Computed values

Cs3KLi2P2 (No. 6), [001], [010] shear strain component = +3.38% | r2SCAN | E(ε) − E(0): 0.974 meV atom⁻¹ | τ_shear: 0.274 GPa
C15 TiCo2 (Fd-3m), +5.4% shear strain between [001] and [110] | PET-MAD-S 1.6 (machine-learned potential) | E(ε) − E(0): 12.14 meV atom⁻¹ | τ_shear: 5.976 GPa
ordered GaTe0.5S0.5 (No. 164), [1-100], [0001] shear strain component = +6.75% | rVV10 | E(ε) − E(0): 2.402 meV atom⁻¹ | τ_shear: 0.057 GPa
CsRbAl2S4 (No. 5), under uniaxial strain of -2% in the [010] direction | MACE-MPA-0 (machine-learned potential) | E(ε) − E(0): 0.597 meV atom⁻¹ | tension-positive uniaxial stress: -0.308 GPa
Rb2TiCl4Br2 (I4/mmm), +2.4% biaxial strain in the (001) plane | LDA | E(ε) − E(0): 1.961 meV atom⁻¹ | half-trace of the in-plane stress tensor (compression negative): 0.513 GPa
zincblende BeS (No. 216), under uniaxial strain of +1% in the [001] direction | PBEsol | E(ε) − E(0): 0.468 meV atom⁻¹ | tension-positive uniaxial stress: 1.241 GPa
Ca2Ti2SnSiO10 (C2), +2.25% biaxial strain in the (010) plane | PBEsol | E(ε) − E(0): 6.864 meV atom⁻¹ | half-trace of the in-plane stress tensor (compression negative): 3.826 GPa
RbHS (No. 63), +2% (001) biaxial strain | r2SCAN+D3(BJ) | E(ε) − E(0): 1.422 meV atom⁻¹ | half-trace of the in-plane stress tensor (compression negative): 0.443 GPa
RbScTe2 (No. 194), +1.6% biaxial strain in (0001), no Poisson relaxation | PET-OMAD-S (machine-learned potential) | E(ε) − E(0): 3.674 meV atom⁻¹ | half-trace of the in-plane stress tensor (compression negative): 1.087 GPa
ordered In0.5Ga0.5N (No. 115), -2% (100) biaxial strain | r2SCAN | E(ε) − E(0): 11.32 meV atom⁻¹ | half-trace of the in-plane stress tensor (compression negative): -6.694 GPa
KTlI2 (No. 160), under uniaxial strain of +3% in the [11-20] direction | r2SCAN+SOC | E(ε) − E(0): 1.194 meV atom⁻¹ | tension-positive uniaxial stress: 0.287 GPa
D022 VNi3 (I4/mmm), +1.6% uniaxial strain along [001], other dimensions held | CHGNet 0.3.0 (machine-learned potential) | E(ε) − E(0): 1.883 meV atom⁻¹ | tension-positive uniaxial stress: 3.291 GPa
RbMgBi (No. 129), -0.75% (110) biaxial strain | TPSS | E(ε) − E(0): 0.514 meV atom⁻¹ | half-trace of the in-plane stress tensor (compression negative): -0.296 GPa
WSSe (No. 160), +1.5% biaxial strain in (0001), no Poisson relaxation | GFN1-xTB (tight binding) (remark: doubtful: it relaxed to a cell whose proportions differ from the given one's by over 8%) | E(ε) − E(0): 5.498 meV atom⁻¹ | half-trace of the in-plane stress tensor (compression negative): 3.252 GPa
RbTcF6 (No. 225), +3% biaxial strain in (110), no Poisson relaxation | r2SCAN | E(ε) − E(0): 3.774 meV atom⁻¹ | half-trace of the in-plane stress tensor (compression negative): 0.683 GPa
LaBiAl2O6 (No. 44), under uniaxial strain of +3% in the [100] direction | LDA | E(ε) − E(0): 9.352 meV atom⁻¹ | tension-positive uniaxial stress: 8.745 GPa